Computed values

Compound  Space group  Case  Functional  Isotropic hyperfine constant a(⁷Li) [MHz]  Anisotropic ⁷Li hyperfine constant b (A∥ = a + 2b) [MHz]  ⁷Li quadrupolar coupling constant CQ [MHz]  Integrated spin magnetization in the atom's Voronoi volume [electrons]
diamond (carbon)  -  Li_C defect, charge -2, spin 1/2, about C3v symmetry, nucleus: Li with 7 C at 1.70 to 2.40 Å, part of the defect, 1.86 Å from the atom with the most spin  DD-PBE0 on HSE06 geometries  19.7  5.95  -0.61  0.084
monoclinic gallium(III) oxide  -  Li_Ga–Fe_Ga, charge -1, spin 2, on the Ga site with 4 O at a mean 1.84 Å and the Ga site with 6 O at a mean 2.00 Å, about C1 symmetry, nucleus: Li with 4 O at 1.83 to 2.09 Å, part of the defect, 3.4 Å from the atom with the most spin  PBEsol on HSE06 geometries  0.39  0.90  -0.14  0.006
wurtzite ZnO  P63mc  Ag on Zn's site next to interstitial Li, charge +1, spin 1/2, about Cs symmetry, nucleus: Li with 3 O at 1.83 to 1.95 Å, 5 Zn at 2.42 to 2.59 Å and 1 Ag at 2.60 Å, part of the defect, 2.6 Å from the atom with the most spin  r2SCAN on HSE06 geometries  -1.81  -0.61  -0.31  -0.003